Calculated properties

We ran r²SCAN on Li substituting for Ni in LaNiO3 in R-3c (1 in 8) and found that its lattice constant a is 5.438 Å, its lattice constant c is 13.06 Å, its mean distance from the doped site to its 6 nearest neighbours is 2.000 Å and its change in volume per atom is 0.331 %.